Simulation summary

r²SCAN+rVV10 run on OSG network (SiCOH) of composition Si₂₇C₁₈O₄₅H₅₄ with 1.5 silicon atoms per CH3 group, one CH4 molecule, at the transition state in the bottleneck of one cell, centered 1.69 Å from the nearest atom of the unperturbed glass, shortest contact H···H 2.03 Å (remark: the glass is a bond-switching model) finished: harmonic wavenumber of the guest with the glass held still (13th highest mode) = 210 cm-1